First-principles data

Crystal	Symmetry	System	experimental value	Functional	Result
(110)-oriented anatase-type iridium oxide surface	-	8.2 Å film	-	SevenNet-l3i5 (machine-learned potential)	surface energy 1.21 J/m2
(11$\bar{2}$0)-oriented trigonal Al$_2$CaSi$_2$ surface	P$\bar{3}$m1	6.2 Å film	-	DFT (PBEsol)	mean nearest-neighbor separation 2.577 Å; film thickness measured between the outermost atomic centers 4.512 Å; shortest nearest-neighbor distance 2.459 Å
beta-GaS	P63/mmc	sheet, 3 layers	-	r2SCAN+D3(BJ)	effective mass of electrons 0.52 m_0
rhombohedral ordered Ga$_{0.5}$Al$_{0.5}$N	R3m	Zn-on-Ga substitution ($\mathrm{Zn_{Ga}}$), 1 in 7	-	DFT (PBE)	substitution energy E$_{sub}$ 2.45 eV
(010)-oriented orthorhombic ordered Zr$_{0.25}$Ti$_{1.75}$N surface	Amm2	10.5 Å film	-	DFT (PBE)	work function 3.57 eV
(10$\bar{1}$0)-oriented hexagonal diamond silicon surface	P6$_3$/mmc	10.0 Å film, hydrogen-capped	bulk Si (diamond, Fd-3m): smallest direct gap 3.4 eV (approximate)	HSEsol	calculated direct band gap 1.437 eV
ScCl3	R-3	neutral Cl vacancy, under +1.5% of biaxial strain in the (0001) plane, 32-atom cell	-	PBE+D3(BJ)	calculated width of the largest electronic gap close to E$_F$ 3.614 eV; calculated energy of the lowest unoccupied state relative to the highest occupied state 0.043 eV
orthorhombic ordered Si$_{0.5}$Ge$_{0.5}$	Pmma	-	-	DFT (LDA)	bulk modulus B 85 GPa
AlCu	P4/mmm	(110) surface, 10.0 Å film	bulk AlCu (body-centered orthorhombic): band gap 0 eV (metallic, no gap)	DFT (PBEsol)	calculated E$_{gap}$ 0.00 eV
(100)-oriented orthorhombic CaH$_4$Pb surface	Pmn2$_1$	5.4 Å film	-	DFT (r2SCAN)	ionisation energy 4.16 eV
triclinic Ge$_2$O$_{12}$Si$_3$Zr	P1	-	-	DFT (r2SCAN)	mean interatomic distance between zirconium and its 4 nearest neighbouring atoms 1.959 Å
(11$\bar{2}$0)-oriented 3R-CuLaO$_2$ surface	-	3.9 Å film	-	MACE-MPA-0 (machine-learned potential)	surface energy 0.68 J/m2